Calculated properties

According to r2SCAN+rVV10, α-Hg2MoO4 [C2/c] (at 300 K) has a median heat-carrier MFP of 24 nm, a median speed of heat-carrying phonons of 1.8 km/s and a thermal-conductivity-weighted median phonon lifetime of 15 ps.

At the r2SCAN+rVV10 level, Ba2CdS3 [Pnma, orthorhombic] (T/K = 300) shows a median heat-carrier MFP of 30 nm, a median speed of heat-carrying phonons of 2.1 km/s and a thermal-conductivity-weighted median phonon lifetime of 14 ps.

At the r2SCAN+rVV10 level, chalcopyrite MgSnAs2 (T/K = 300) shows a median heat-carrier MFP of 280 nm, a median speed of heat-carrying phonons of 2.2 km/s and a thermal-conductivity-weighted median phonon lifetime of 100 ps.

At the r2SCAN level, Sr2CaMoO6 [P21/c] (at 300 K) shows a median heat-carrier MFP of 24 nm, a median speed of heat-carrying phonons of 3.1 km/s and a thermal-conductivity-weighted median phonon lifetime of 6.9 ps.

At the r2SCAN level, Pr3Sb5O12 [I-43m] (at 300 K) shows a median heat-carrier MFP of 34 nm, a median speed of heat-carrying phonons of 2.4 km/s and a thermal-conductivity-weighted median phonon lifetime of 10 ps.

According to r2SCAN, Y2GeO5 [C2/c, monoclinic] (T/K = 300) has a median heat-carrier MFP of 22 nm, a median speed of heat-carrying phonons of 2.8 km/s and a thermal-conductivity-weighted median phonon lifetime of 6.9 ps.

At the r2SCAN level, monoclinic Lu2O3 [C2/m, monoclinic] (T/K = 300) shows a median heat-carrier MFP of 32 nm, a median speed of heat-carrying phonons of 2.7 km/s and a thermal-conductivity-weighted median phonon lifetime of 11 ps.

At the r2SCAN level, BaCoN3 [C2/m, monoclinic] (T/K = 300) shows a median heat-carrier MFP of 19 nm, a median speed of heat-carrying phonons of 2.0 km/s and a thermal-conductivity-weighted median phonon lifetime of 8.1 ps.

According to r2SCAN, SrHf(BO3)2 [R-3, rhombohedral] (T/K = 300) has a median heat-carrier MFP of 23 nm, a median speed of heat-carrying phonons of 2.6 km/s and a thermal-conductivity-weighted median phonon lifetime of 7.0 ps.

According to r2SCAN+U, CoGaTeO6 [P42nm] (at 600 K) has a median heat-carrier MFP of 43 nm, a median speed of heat-carrying phonons of 4.2 km/s and a thermal-conductivity-weighted median phonon lifetime of 7.9 ps.

According to r2SCAN+rVV10, Ba3PtS2 [Immm, orthorhombic] (T/K = 300) has a median heat-carrier MFP of 34 nm, a median speed of heat-carrying phonons of 1.5 km/s and a thermal-conductivity-weighted median phonon lifetime of 24 ps.

According to r2SCAN, Ba7Nb(BO3)6 [R-3] (at 300 K) has a median heat-carrier MFP of 13 nm, a median speed of heat-carrying phonons of 2.0 km/s and a thermal-conductivity-weighted median phonon lifetime of 5.3 ps.